DFT results

According to PBE, GdCs3S6 in R32 has a calculated minimum vertical gap between the valence and conduction bands of 1.58 eV.
At the HSE06 level, Ag4P2O7 in Cm shows a calculated minimum vertical gap between the valence and conduction bands of 2.73 eV.
At the r2SCANh level, MgP4 in P2_1/c shows a calculated minimum vertical gap between the valence and conduction bands of 1.38 eV, a calculated density of 2.51 g/cm³ and a formation energy ΔE_cp relative to the most competing phases of -113 meV atom⁻¹. In experiments on it, the density is 2.56 g/cm³ (CdP4 type, powder, directly measured density).
According to HSE06, KPO2F2 in P-4 has a calculated minimum vertical gap between the valence and conduction bands of 7.33 eV.
According to HSE06, CsSbSe2 in C2/c has a calculated minimum vertical gap between the valence and conduction bands of 2.22 eV.
According to HSE06, Cd2PbO4 in Pbam has a calculated minimum vertical gap between the valence and conduction bands of 1.31 eV.
According to HSE06, ZnLaNS in P6_3mc has a calculated minimum vertical gap between the valence and conduction bands of 3.41 eV and a calculated density of 5.33 g/cm³.
At the HSE06 level, UBa3O6 in R-3 shows a calculated minimum vertical gap between the valence and conduction bands of 4.14 eV.
According to HSE06, V(OH)2 in P-3m1 has a calculated minimum vertical gap between the valence and conduction bands of 2.87 eV.
At the HSE06 level, AgTl3Se2 in P2_1/c shows a calculated minimum vertical gap between the valence and conduction bands of 0.73 eV and a calculated band gap in the presence of spin-orbit coupling of 0.45 eV.
According to HSE06, LuSeF in P4/nmm has a calculated minimum vertical gap between the valence and conduction bands of 1.96 eV.
According to HSE06, BeNa2P2O7 in C2 has a calculated minimum vertical gap between the valence and conduction bands of 6.87 eV, a calculated density of 2.45 g/cm³ and a formation energy ΔE_cp relative to the most competing phases of 21 meV atom⁻¹.